[r²SCAN+rVV10] Zr2CaI4Cl2 (P-3m1, no. 164): ΔHf = -1.59 eV atom⁻¹
[the Wannier-Mott model (on r²SCAN's masses and permittivity)] AlCuGeSiAs4 (I-4, no. 82): Wannier exciton Bohr radius aX = 106.1 Å, excitonic binding energy EB from the Mott–Wannier model = 0.005 eV
[r²SCAN] LiAlH4 (I-4): ΔHf = -0.18 eV atom⁻¹; vs experimental value: LiAlH4 (P21/c): formation enthalpy -116.3 kJ/mol (298.15 K)
[rev-vdW-DF2] 3R-ZrCl2: magnetization M = 0.00 μB/atom
[GGA-PBEsol] Ca3Al2Ge2 (Immm): electrical resistivity at 300 K = 42.4 uOhm cm
[r²SCAN] HgLu2S4 (Fd-3m, no. 227): magnetization M = 0.00 μB/atom
[r²SCAN] TiCaSrO4 (I4mm, no. 107): volumetric mass density = 4.37 g cm⁻³, decomposition energy (negative if stable) = 53 meV per atom, cohesive energy of the solid = 6.18 eV atom⁻¹
[GGA-PBEsol] Sc2TcAl (P4/mmm): volumetric mass density = 5.03 g cm⁻³, total density of states (TDOS) at EF = 0.89 per eV per atom
[r²SCAN+rVV10] Ge3SiAs4Se4 (Pnn2, no. 34): cell volume per atom = 25.4 Å³ per atom
[r²SCAN, from the Fermi surface] NbTa2Si (I-4, no. 82): average unscreened plasma frequency = 1.66 eV
[r²SCAN] ZnMgSi2O6 (C2/c, no. 15): hole effective mass in the heaviest direction = 11.75 m0, energy separation between the highest and second-highest valence bands at the VBM k-point = 0.13 eV, minimum energy separation to the next conduction band for states near the CBM = 2.36 eV, minimum energy spacing between the highest and second-highest valence bands near the band edge = 0.00 eV, splitting between the spin-up and spin-down conduction band minima = 0.00 eV, splitting between the spin-up and spin-down valence band maxima = 0.00 eV
[r²SCAN+rVV10] SrMnSn (P4/nmm): calculated band-gap energy = 0.08 eV
[HSE06] Ta2Sr3O8 (Pm, no. 6): calculated band-gap energy = 4.97 eV
[r²SCAN] BeHoSi (P63/mmc, no. 194): cell volume per atom = 17.2 Å³ per atom
[r²SCAN+U] CrCs2Cl6 (Fm-3m, no. 225): cell volume per atom = 30.1 Å³ per atom
[r²SCAN] Ca3CoC3N3 (P63/m, no. 176): cell volume per atom = 15.2 Å³ per atom